Calculated properties

With HSE06, we obtain for Ge replacing Ce in ceria (CeO₂) a zero-phonon line for electron capture in charge state +3 of 2.43 eV, a relaxation energy for electron capture in charge state +3 of 1.20 eV, an avg. phonon energy (e⁻ capture at q = +3) of 84 meV, a lower limit of the Huang-Rhys parameter for electron capture at q = +3 of 14.3, a classical electron capture barrier for charge state +3 of 0.32 eV and a peak emission energy E_em for electron capture at charge +3 (if radiative) of 1.23 eV.
Calculations on Al,F-codoped monoclinic ZrO2 (P21/c) with Al on 6.25% of cation sites and F on 3.12% of anion sites (zero pressure, one Zr30Al2O62F2 SQS) with r2SCAN (remark: not checked against measurements) yield a total energy difference with respect to the polar Pca2_1 polymorph of -47.3 meV per formula unit.
With PBE0-D3(BJ)//ωB97X-D3(BJ), we obtain for the gas-phase ion-pair formation e⁻ + GaF3(SMe2) → GaF2(SMe2)⁺ + F⁻ + e⁻ (remark: not checked against measurements) a thermodynamic threshold energy at 0 K of 8.97 eV.
With CCSD(T)//ωB97X-D3(BJ), we obtain for gaseous GeEtCl (name: chloro(ethyl)germanium) (remark: not checked against measurements) a vertical ionization energy of 8.94 eV, an adiabatic IP of 8.56 eV, a vertical electron affinity of 0.88 eV, an adiabatic electron affinity of 1.07 eV and an E(neutral) − E(anion) at the anion's equilibrium geometry of 1.23 eV.